First-principles data

crystal & case & method & remark & length of the La atom's shortest bond, to N [Å] & Bader charge of the La atom [e] \\
\hline
La_Ta in the TaN(001)/a-SiO₂/TaN(001) stack with 4.0 excess O per nm² & at interface 1 in the electrode's terminating plane, bound to 5 N + 1 O, defect density 8.0×10¹³ per cm² & DFT-r2SCAN & one site in one model; includes another atom's leaving its site & 2.410 & 1.97 \\